First-principles data

Crystal; Symmetry; System; Method; Result
WMoS4; -; ultrathin sheet, +0.75% uniaxial strain along the shortest lattice vector; PBE; ionisation energy 5.81 eV
Sb3GaAs4; P3m1; at 1 GPa; PET-MAD-S 1.6 (machine-learned potential); atomic volume 28.6 Å3/atom